Simulation summary

| Compound | Symmetry | Theory | Calculated optical absorption onset relative to Eg [eV] | E_onset (direct absorption, α = 10/μm) [eV] | Ideal solar cell efficiency for a 0.5 μm thick absorber with direct absorption only [%] |
|---|---|---|---|---|---|
| SrPu4O12 | C2/m | r2SCAN shifted to the HSE06 gap | 0.03 | 2.18 | 21.7 |